Calculated properties

LAK on r²SCAN geometries run on amorphous InGaZnO4 quenched at 3 K/ps, In atom (bonded to 6 O; 3.15 Å from the defect) at interstitial H (charge -1; as H on metal; nearest metals In at 1.8 Å, Zn at 1.9 Å, Zn at 2.1 Å, Zn at 2.3 Å and In at 3.2 Å) (remark: such values missed their lab check, which had only other elements; a learned potential made the glass; usually not the lowest form at this charge; includes a lasting rearrangement of the glass) finished: indium-115 quadrupolar coupling C_Q = -167 MHz